r2SCAN+rVV10 run on SnGeO4 (No. 65), (331) slab finished: specific surface energy = 1.65 J/m^2
r2SCAN run on Sr2GaN (No. 62) finished: formation energy per atom = -0.65 eV per atom
r2SCAN, at 300 K with vibrations run on TaMo3Ga2C2 (P3m1) finished: vibrationally corrected r²SCAN volume at room temperature = 13.63 Å³ per atom
Eliashberg theory (on r2SCAN's linear response, with PBEsol's spin-orbit correction) run on Zr6RhBi2 (No. 189) finished: r2SCAN λ⟨ω²⟩ with spin-orbit correction where applied = 101 meV², Allen-Dynes logarithmic average frequency ω_ln (r2SCAN, any SOC correction included) = 13.2 meV
r2SCAN run on Co4Ga3Ge (No. 229) finished: formation energy per atom = -0.12 eV per atom
the bands' velocities (r2SCAN, with PBEsol's spin-orbit correction) run on Hf3TiN4 (R-3m) finished: bare plasma frequency from the r2SCAN functional, after any correction for spin-orbit effects = 6.95 eV
HSE06 run on CuCo2(PO4)2 (No. 2) (remark: without scattering by spins) finished: lattice thermal conductivity along the a axis at room temperature from the Boltzmann transport equation with HSE06 = 10.40 W/m·K, lattice thermal conductivity κ_b at room temperature from HSE06 BTE calculations = 9.47 W/m·K, κ_L,c (300 K, BTE, HSE06) = 7.32 W/m·K, Tr(κ_L)/3 of the isotope-pure crystal at room temperature from the phonon Boltzmann equation with HSE06 = 8.95 W/m·K, κ_L along the highest-κ_L direction (BTE, HSE06, 300 K) = 10.71 W/m·K
r2SCAN run on LuMoO4 (C2/c) finished: cutoff MFP giving half of the total lattice thermal conductivity at room temperature by the BTE with the r2SCAN meta-GGA = 38.4 nm, relative weight of four-phonon processes in the scattering of heat-conducting phonons at room temperature (r2SCAN Boltzmann transport) = 3.7 %
HSE06 run on Ag2S3 (No. 15) finished: mean atomic volume = 26.9 Å³ per atom
r2SCAN run on LiMnTiO4 (P4322) finished: density = 3.93 g/cc, decomposition energy (negative if stable) = 24 meV per atom, cohesive energy per atom = 5.65 eV per atom
a calculation of effective masses (r2SCAN on HSE06's structure, without spin-orbit coupling) run on YAlCO (No. 186) finished: vertical energy spacing from the valence band edge to the next band below = 0.00 eV
strained cells' stresses (r2SCAN) run on stannite Cu2ZnGeS4 (I-42m), temperature: 300, bands: hse06, carriers: electrons, doping: 19 finished: longitudinal modulus used as AMSET input = 133 GPa
r2SCANh run on Th2N2Te (No. 139) finished: high-frequency dielectric constant = 8.04, lowest Γ-point optical vibrational wavenumber = 61 cm^-1, maximum zone-center phonon frequency with LO-TO splitting = 623 cm^-1
r2SCAN run on CaBi2Te4 (R-3m) finished: ion-clamped dielectric constant (r²SCAN) = 13.91
r2SCANh run on Sc2TiO5 (No. 36) (remark: without LO-TO splitting) finished: highest-frequency Γ mode without LO–TO splitting = 758 cm^-1
isotropic Eliashberg theory in r2SCAN run on La3S4 (No. 220) finished: T_c obtained from the isotropic Eliashberg equations with the r²SCAN functional = 16.2 K [experiment: superconducting temperature = 8.3 K (single crystal, ambient pressure, sample with steepest pressure dependence)]